DFT (PBEsol) gives Ni6AsSe2 in P-62m, No. 189 a net magnetic moment μ of 0.00 μB per atom. DFT (PBEsol) gives NaY4GaS4 in I4/m a net magnetic moment μ of 0.00 μB per atom. r²SCAN+rVV10 gives defect chalcopyrite Ga2CdSe4 a net magnetic moment μ of 0.00 μB per atom. DFT (r2SCAN) gives AmCuO2 in R-3m, No. 166 a net magnetic moment μ of 0.00 μB per atom. DFT (r2SCAN) gives Ti5Si3C in P6_3/mcm, No. 193 a net magnetic moment μ of 0.00 μB per atom. DFT (r2SCAN) gives Ta3Y2Ge4 in P2_1/c, No. 14 a net magnetic moment μ of 0.00 μB per atom. r²SCAN+rVV10 predicts that RuGd3O7 in Cmcm, No. 63 (remark: the magnetic order is undecided) has a net magnetic moment μ of 0.36 μB per atom. DFT (r2SCAN) predicts that Hg2NiS in R3m, No. 160 has a net magnetic moment μ of 0.00 μB per atom. r²SCAN+rVV10 predicts that InCuTeS in I2_12_12_1, No. 24 has a net magnetic moment μ of 0.00 μB per atom. r²SCANh predicts that Ti15PdZn16O48 in R3, No. 146 has a net magnetic moment μ of 0.00 μB per atom. r²SCAN+rVV10 predicts that Cu4In3AlSe8 in P1 has a net magnetic moment μ of 0.00 μB per atom. DFT (r2SCAN) gives K2N2O5 in P1, No. 1 a net magnetic moment μ of 0.00 μB per atom. r²SCAN+rVV10 gives rock-salt CaSe in Fm-3m a net magnetic moment μ of 0.00 μB per atom. DFT (r2SCAN) predicts that Pt2Ta8C7 in P4/mmm, No. 123 has a net magnetic moment μ of 0.00 μB per atom. DFT (PBEsol) gives SnZnBa6O2 in Pmma, No. 51 a net magnetic moment μ of 0.00 μB per atom. DFT (r2SCAN) predicts that MgTe in Pnnm, No. 58 has a net magnetic moment μ of 0.00 μB per atom. hybrid DFT (HSE06) gives CdSiN2 in Pna2_1, No. 33 a net magnetic moment μ of 0.00 μB per atom. DFT (r2SCAN) gives Hg3Ba6Ra3Na5KAs6S6 in P31m, No. 157 a net magnetic moment μ of 0.00 μB per atom. r²SCAN+U predicts that V15HfO40 in I4, No. 79 (remark: the magnetic order is undecided) has a net magnetic moment μ of 0.02 μB per atom. DFT (r2SCAN) predicts that Ti4Co9Al3 in I4/mmm has a net magnetic moment μ of 0.62 μB per atom. DFT (PBEsol) predicts that Pd24CuEr4Na3O32 in Imm2, No. 44 (remark: 4f moments left out) has a net magnetic moment μ of 0.00 μB per atom. B3LYP gives Ca16PdSn15O48 in R3 a net magnetic moment μ of 0.00 μB per atom. DFT (r2SCAN) gives NiCaSi2 in Cmcm, No. 63 a net magnetic moment μ of 0.00 μB per atom. DFT (r2SCAN) predicts that Ga2Ni in Im-3m, No. 229 has a net magnetic moment μ of 0.00 μB per atom. DFT (r2SCAN) predicts that Hg2Cu3Nb4 in I4/mmm, No. 139 has a net magnetic moment μ of 0.00 μB per atom. r²SCANh predicts that Nb3Zr4AuLi12Te8O48 in P1, No. 1 has a net magnetic moment μ of 0.00 μB per atom. r²SCAN+rVV10 gives CsZr2AlSiTe2 in I-4m2 a net magnetic moment μ of 0.00 μB per atom. DFT (r2SCAN) predicts that Sn2Er2O7 in Fd-3m, No. 227 (remark: 4f moments left out) has a net magnetic moment μ of 0.00 μB per atom. r²SCAN+U gives Hg2BaF6 in I4/mmm, No. 139 a net magnetic moment μ of 0.00 μB per atom. DFT (r2SCAN) gives Cr6Lu3LaO24 in C2, No. 5 a net magnetic moment μ of 0.00 μB per atom. r²SCAN+rVV10 gives FeS2C2N2 in C2/m, No. 12 a net magnetic moment μ of 0.00 μB per atom. DFT (PBEsol) predicts that W7Hf in Im-3m, No. 229 has a net magnetic moment μ of 0.00 μB per atom.